Calculated properties

strontium ruthenium osmium phosphide SrRuOsP2 (I-4m2, tetragonal)
functional: DFT-r2SCAN
g(EF): 0.33 per eV per atom

magnesium manganese titanium sulfide Mg2MnTi2S6 (C2/m, monoclinic)
functional: DFT-r2SCAN
g(EF): 0.26 per eV per atom

Sc4GeBr6 (Pbam)
functional: r2SCAN+rVV10
g(EF): 0.40 per eV per atom

Ag-Zn-Ga compound Ag2ZnGa8 (C2/m, monoclinic)
functional: DFT-r2SCAN
g(EF): 0.30 per eV per atom

Ba6Sb2NSe (P21/c)
functional: r2SCAN+rVV10
g(EF): 0.38 per eV per atom

Mn-Ni-Al compound MnNi3Al4 (Pmmm, orthorhombic)
functional: DFT-r2SCAN
g(EF): 0.41 per eV per atom

HfCoCuAl (P-3m1)
functional: DFT-r2SCAN
g(EF): 0.48 per eV per atom

Ba2InSbAs (P21/m, monoclinic)
functional: r2SCAN+rVV10
g(EF): 0.51 per eV per atom

Ca-Ir-Ga compound CaIr4Ga6 (I-42m, tetragonal)
functional: DFT-r2SCAN
g(EF): 0.53 per eV per atom

manganese phosphide Mn3P (I-4, tetragonal)
functional: DFT-r2SCAN
g(EF): 0.60 per eV per atom

ScRhPdSn (F-43m)
functional: DFT-r2SCAN
g(EF): 0.58 per eV per atom

Cu-Zn-Al compound Cu6Zn8Al (R-3, rhombohedral)
functional: DFT-r2SCAN
g(EF): 0.32 per eV per atom

In-Bi compound In2Bi3 (P1, triclinic)
functional: r2SCAN+rVV10
g(EF): 0.48 per eV per atom

Zr-Sn compound ZrSn (Pnma, orthorhombic)
functional: DFT-r2SCAN
g(EF): 0.20 per eV per atom

Co-Ir compound CoIr5 (P-62m, hexagonal)
functional: DFT-r2SCAN
g(EF): 0.84 per eV per atom

Mg5AgZn2 (I4/mcm)
functional: DFT-r2SCAN
g(EF): 0.26 per eV per atom